SiMe3Cl adsorbed on Ge(110), with one H on each top Ge atom, coverage 0.74 per nm², intact / r²SCAN+rVV10 / d<sub>min</sub>(H_ads···Ge_surf), nonbonded 3.25 Å